Simulation summary

At the DFT-LDA level, hexagonal Sn3La5O [P63/mcm, no. 193] shows a density of states within about 0.4 eV of the Fermi level of 0.709 states/eV per atom.
According to HSEsol, a neutral missing Sb atom (site 1 of 3) in tetragonal AgPd3Ca2Sb4 [P-4m2, no. 115] (30-atom simulation cell) has a density of states within about 0.4 eV of the Fermi level of 0.355 states/eV per atom.
At the DFT (r2SCAN) level, a neutral missing Al atom (site 4 of 5) in triclinic Al9CoRuMo [P1, no. 1] (36-atom simulation cell) shows a density of states within about 0.4 eV of the Fermi level of 0.310 states/eV per atom, a spin polarisation near the Fermi level of -19.54 %, a net spin moment of the cell of 5.18 μB and a largest spin moment on one atom of 1.651 μB.
At the DFT (PBEsol) level, a neutral missing Fe atom (site 3 of 3) in tetragonal GaCo4Fe3 [P4/mmm, no. 123] (32-atom simulation cell) shows a density of states within about 0.4 eV of the Fermi level of 0.623 states/eV per atom, a spin polarisation near the Fermi level of -28.47 %, a net spin moment of the cell of 51.36 μB and a largest spin moment on one atom of 2.753 μB.
According to DFT (r2SCAN), substitutional Zn on the Ni site (14-fold site) in orthorhombic Ni3B (trinickel boride) [Cmcm, no. 63] (site fraction 1/18) has a density of states within about 0.4 eV of the Fermi level of 0.729 states/eV per atom.
At the r2SCAN-L level, substitutional Cd on the In site in tetragonal In4Ag2Sc [P4/mmm, no. 123] (site fraction 1/16) shows a density of states within about 0.4 eV of the Fermi level of 0.385 states/eV per atom.
According to HSE03, substitutional Mo on the Zr site (site 2 of 2) in hexagonal AuZr4C2As [P-6m2, no. 187] (site fraction 1/16) has a density of states within about 0.4 eV of the Fermi level of 0.445 states/eV per atom.
According to DFT (r2SCAN), substitutional Cu on the Mg site in cubic PdPtZrMg [F-43m, no. 216] (site fraction 1/8) has a density of states within about 0.4 eV of the Fermi level of 0.564 states/eV per atom.